Q: What does PBEsol give for orthorhombic Pt4Cu3Ag2 (Imm2, No. 44)?
A: The density of states within about 0.2 eV of the Fermi energy is 0.749 states/eV per atom.

In experiments on CoPt (CuAu type, P4/mmm), the saturation moment per atom is 1 μB (0 K, ordered state).
Q: What does PBEsol+SOC give for CoPt (P-3m1)?
A: The total magnetic moment per atom is 1.03 μ_B/atom.

Q: What does r2SCAN+rVV10 give for orthorhombic SrBi2S4 (Cmcm, No. 63) (remark: doubtful: it includes the strain energy of another functional's geometry)?
A: The relative total energy (R3m phase taken as zero) is -239.2 meV/atom.

Q: What does HSE06 give for orthorhombic AgCu2MnSe4 (Ama2, No. 40)?
A: The largest single-site spin moment (m_max) is 4.117 μ_B.

Task: estimate the PBEsol+DMFT result for cubic NbN (cell parameters taken from HfN).
Answer: max. long-lived d moment (PM state) 0.118 μ_B, max. instantaneous d moment 1.604 μ_B and quasiparticle mass enhancement 1.134

Task: estimate the PBEsol result for rhombohedral Sc2Fe3Ir (R-3m, No. 166) (two-up, one-down spin sequence).
Answer: theoretical energy band gap 0.00 eV

Q: What does HSE12s give for Fe6GaMg (P4/mmm) (remark: doubtful: it relaxed to a cell whose proportions differ from the given one's by over 8%)?
A: The density of states within about 0.2 eV of the Fermi energy is 0.399 states/eV per atom, the spin polarization near the Fermi level is -45.00 % and the largest single-site spin moment (m_max) is 3.323 μ_B.

Q: What does r2SCAN give for VMo8 (I4/mmm)?
A: The C33 is 485.9 GPa, the C44 is 99.13 GPa, the Poisson's ratio (Hill) is 0.300, the polycrystalline longitudinal sound velocity is 6.600 km/s, the polycrystalline shear wave velocity is 3.529 km/s and the elastic Debye temperature θD is 472.2 K.

Task: estimate the PET-OMat-S (machine-learned potential) result for cubic Co3Sb (Pm-3m, No. 221).
Answer: frequency of the lowest Γ-point optical mode (negative values denote imaginary frequencies) 144.9 cm^-1

Q: What does SCAN give for trigonal Li2Ta2SeTe3 (P3m1, No. 156) (under 4 GPa pressure) (remark: doubtful: the cell isn't fully relaxed)?
A: The effective mass of electrons is 0.42 m_e.

Q: What does PET-OMat-S (machine-learned potential) give for tetragonal ZrTiPd2Si2 (P-4m2, No. 115) (P-4m2 site ordering, fraction of unlike pairs = 67%)?
A: The E − E(P-4m2 order, 100% unlike pairs) is 336.5 meV/atom.

Q: What does HSE06 give for triclinic Sn2Te3 (P1, No. 1) (biaxial ε∥ = +0.5%, (001) plane)?
A: The theoretical direct gap Eg,dir is 1.020 eV, the total energy per atom referenced to zero strain is 0.196 meV/atom and the mean biaxial stress (tension positive) is 0.136 GPa.

Q: What does SevenNet-l3i5 (machine-learned potential) give for triclinic K2Sb2SSe3 (P1, No. 1)?
A: The ΔEf is -0.73 eV/atom.

Q: What does N12 give for tetragonal Mo2CoPt2CuAl2 (P-4m2, No. 115)?
A: The density of states within about 0.2 eV of the Fermi energy is 1.096 states/eV per atom.

Q: What does r2SCAN give for monoclinic Mg2CdZnS4 (Cm, No. 8) (under 1.5 GPa pressure)?
A: The directionally averaged hole effective mass (harmonic mean) is 0.548 m_e.

Q: What does PBEsol give for orthorhombic SrPdFeAs2 (F222, No. 22)?
A: The total magnetic moment per atom is 0.00 μ_B/atom.

Q: What does HSE06 give for HfMo2S8 (C2/m) (remark: doubtful: it includes the strain energy of another functional's geometry)?
A: The ΔEf is -0.46 eV/atom.

Task: estimate the MACE-MPA-0 (machine-learned potential) result for orthorhombic V4Pd3Pt (Fmm2, No. 42) (remark: without LO-TO splitting).
Answer: highest phonon wavenumber at q = 0 (without LO–TO splitting) 212 cm^-1

Task: estimate the DD-RSH-CAM result for C4H8Cl2N8Zn (P21/c) (at 6 GPa).
Answer: theoretical direct gap Eg,dir 7.358 eV

Task: estimate the r2SCAN result for Ru2Co2Cu (I4mm) (remark: doubtful).
Answer: frequency of the lowest Γ-point optical mode (negative values denote imaginary frequencies) 115.2 cm^-1

Q: What does HSE06 give for orthorhombic Zn3STe2 (C222, No. 21) (biaxial ε∥ = -2.25%, (001) plane)?
A: The theoretical direct gap Eg,dir is 1.223 eV, the total energy per atom referenced to zero strain is 8.104 meV/atom and the mean biaxial stress (tension positive) is -2.408 GPa.

Task: estimate the r2SCAN result for tetragonal Co4Fe2PtNi3 (P4mm, No. 99).
Answer: total magnetic moment per atom 1.58 μ_B/atom

Task: estimate the PBEsol result for monoclinic Rb4ZnCdPbSn (Cm, No. 8).
Answer: average volume per atom 39.5 A^3/atom

Q: What does mTASK give for GaB4As3PSb (P1) (at 12 GPa)?
A: The directionally averaged hole effective mass (harmonic mean) is 0.199 m_e.